With hybrid DFT (HSE06), we obtain for RhPS (Pca21) a calculated band gap of 2.2 eV.

With DFT (r2SCAN), we obtain for Eu2H3Cl (P-3m1) (remark: the magnetic order is undecided) a net moment of 2.3 μB/atom.

Calculations on RbKBi2O4 (C2) with r2SCAN with spin-orbit coupling yield an overall share of the conduction edge's spins on one axis in r2SCAN of 84 % and a valley splitting of the valence edge in r2SCAN of 0.000 meV.

With hybrid DFT (HSE06), we obtain for N₃PSi (No. 15) a calculated band gap of 3.1 eV.